Computed values

When ScZrAu2 in Pm is calculated with r²SCAN, the imaginary part of the interband dielectric function at 3 eV is 11 and the imaginary part of the interband dielectric function at 5 eV is 5.5.

When Ta2NbAl in P4/mmm is calculated with r²SCAN (remark: metallic, and in good metals electrons carry most of the heat), the ratio of bulk to shear moduli (K/G) is 2.38, the P-wave velocity VP is 4.95 km/s, the shear-wave speed cs is 2.57 km/s, the average speed of sound is 2.87 km/s, the Debye temperature is 330 K and the κL,min is 0.84 W/mK.

We ran r²SCAN on Tm5Ru2 in C2/c and found that its electric field gradient Vzz at Ru is 4.81 ×10²¹ V/m², its η of the EFG at Ru is 0.54, its Ru quadrupolar coupling constant CQ (absolute value) is 53.5 MHz and its highest Ru NQR frequency is 15.3 MHz.

When YAu2Al in P63/mmc is calculated with r²SCAN, the formation energy is -0.82 eV per atom.

We ran r²SCAN on C6H5Cl3Se in P-1 and found that its Eg (r2SCAN, no SOC) is 2.37 eV.

When Ge7Si25 in P1 is calculated with r2SCAN shifted to the HSE06 gap, the n(589 nm) at 23° from c is 3.88, the refractive index at 589 nm in a direction 19° from the b axis is 3.88 and the real part of the refractive index at 589 nm with the electric field 18° off the a axis is 3.89.

When Ge4SiSe6 in Cc is calculated with r2SCAN+rVV10, the nearest-neighbour Si–Se distance is 2.24 Å and the nearest-neighbour Ge–Se distance is 2.47 Å.

We ran HSE06 on RbCdClF2 in P4mm and found that its theoretical direct band gap is 5.01 eV and its theoretical electronic band gap Eg with SOC included is 4.97 eV.

When La5RuTe4 in I4/m is calculated with r2SCAN+rVV10, the reflection dip wavelength λ_dip is 510 nm and the reflectivity at the dip is 28 %.

We ran r2SCAN+rVV10 on Na2BaPbSb2 in Pmc21 and found that its nearest-neighbour Pb–Sb distance is 3.05 Å, its nearest-neighbour Na–Sb distance is 3.10 Å and its nearest-neighbour Ba–Sb distance is 3.52 Å.

We ran r2SCAN+U on SrFe2O4 in P21/c and found that its Fe 3d orbital occupancy per atom is 5.7, its occupied Fe 3d band centre relative to the VBM is -4.66 eV, its O 2p orbital occupancy per atom is 5.2 and its occupied O 2p band centre relative to the VBM is -2.14 eV.

We ran r²SCAN on Ni8Ge2B3 in Pmmn and found that its plasma frequency ωp is 2.80 eV, its rms Fermi velocity ⟨v_F²⟩^(1/2) is 3.54 ×10⁵ m/s, its interconnect figure of merit ρλ is 23.5 ×10⁻¹⁶ Ω m², its lowest plasma frequency ωp is 2.51 eV, its plasma frequency along the direction where it is highest is 3.05 eV and its best-axis ρλ is 19.7 ×10⁻¹⁶ Ω m².

When Sr4BiSbO in Cmcm is calculated with r²SCAN, the Eg (r2SCAN, no SOC) is 1.27 eV.

We ran r2SCAN+rVV10 on C22H24N2NiO8 in P-1 and found that its ⟨V_Bader⟩(N) is 12.4 Å3, its ⟨V_Bader⟩(H) is 4.4 Å3, its ⟨V_Bader⟩(Ni) is 8.8 Å3, its ⟨V_Bader⟩(C) is 10.1 Å3 and its ⟨V_Bader⟩(O) is 15.9 Å3.

We ran r²SCAN on SrLaPd2As2 in P-3m1 and found that its reflection dip wavelength λ_dip is 440 nm and its reflectivity at the dip is 31 %.

When Ta2Mo2O11 in R-3m is calculated with r2SCAN+rVV10 shifted to the HSE06 gap, the refractive index n (λ → ∞) is 2.07, the high-frequency dielectric constant ε∞ is 4.29, the n(589 nm) is 2.14, the double refraction at long wavelengths is 0.022, the birefringence value (Δn) at λ = 589 nm is 0.023 and the Abbe coefficient is 22.

We ran r²SCAN on Sr3MgGa2 in P4/mmm and found that its mean net atomic charge of Sr from Bader analysis is 1.22 e, its mean net atomic charge of Mg from Bader analysis is -0.83 e and its mean net atomic charge of Ga from Bader analysis is -1.42 e.

We ran HSE06 on Ba2LaOsO6 in C2/m and found that its theoretical direct band gap is 2.31 eV.

When BiCO3 in R-3m is calculated with r2SCAN+rVV10, the effective mass of electrons is 0.42 m0.

We ran r²SCAN on Fe6Zn2CN in C2/m and found that its C11 is 253 GPa, its C12 is 121 GPa, its C13 is 94.2 GPa, its C22 is 298 GPa, its C23 is 97.8 GPa and its C33 is 311 GPa.

We ran r2SCAN+U on CuNi2SbO6 in R3 and found that its C15 is -3.7 GPa.

When BaIrInSn in R3m is calculated with r²SCAN, the electric field gradient Vzz at Ba is -10.1 ×10²¹ V/m², the η of the EFG at Ba is 0.00, the Ba quadrupolar coupling constant CQ (absolute value) is 57.9 MHz, the highest Ba NQR frequency is 29.0 MHz, the electric field gradient Vzz at In is 9.91 ×10²¹ V/m² and the η of the EFG at In is 0.00.

When Dy2W3O12 (dysprosium(III) tungstate) in C2/c is calculated with r²SCAN, the C11 is 159 GPa, the C12 is 32.9 GPa, the C13 is 58.9 GPa, the C22 is 133 GPa, the C23 is 60.1 GPa and the C33 is 149 GPa.

When Ta6Nb5Al in Immm is calculated with r²SCAN, the Ta 5d orbital occupancy per atom is 4.0, the centre of gravity of the occupied Ta 5d states with respect to the Fermi energy is -1.73 eV, the Nb 4d orbital occupancy per atom is 4.3, the centre of gravity of the occupied Nb 4d states with respect to the Fermi energy is -1.73 eV, the Al 3p orbital occupancy per atom is 2.3 and the centre of gravity of the occupied Al 3p states with respect to the Fermi energy is -2.78 eV.

When Sc3RhGa3Ge2 in P-62m is calculated with r²SCAN, the Re εr at 633 nm wavelength is 11 and the ε2 at 633 nm is 21.

When TiRhZnAl in F-43m is calculated with r²SCAN, the imaginary part of the interband dielectric function at 0.5 eV is 0.02, the imaginary part of the interband dielectric function at 0.75 eV is 0.01, the imaginary part of the interband dielectric function at 1 eV is 1.9, the imaginary part of the interband dielectric function at 1.25 eV is 32, the imaginary part of the interband dielectric function at 1.5 eV is 59 and the imaginary part of the interband dielectric function at 2 eV is 28.

When ordered Ba1.5Ca0.5Mg in P4/mmm is calculated with r²SCAN, the incompressibility is 14 GPa.

We ran r²SCAN on Sr5In9 in R-3m and found that its partial DOS of Sr 4d states at EF per eV and Sr atom is 0.38, its partial DOS of In 5s states at EF per eV and In atom is 0.045 and its partial DOS of In 5p states at EF per eV and In atom is 0.31.

We ran r²SCAN on PtCu14Zn in Amm2 and found that its ρλ figure of merit along the worst transport axis is 14.2 ×10⁻¹⁶ Ω m².

We ran r2SCAN+U on Mn2FeF6 in P42/mnm and found that its spacing between the uppermost valence band and the next one of like spin is 0.78 eV.

We ran r²SCAN on Sr3Pd2Al4 in C2/m and found that its formation energy is -0.52 eV per atom.

We ran HSE06 on CsRb2At3 in P-3m1 and found that its theoretical direct band gap is 4.00 eV, its theoretical electronic band gap Eg with SOC included is 3.09 eV and its theoretical smallest same-k valence-to-conduction gap with SOC is 3.09 eV.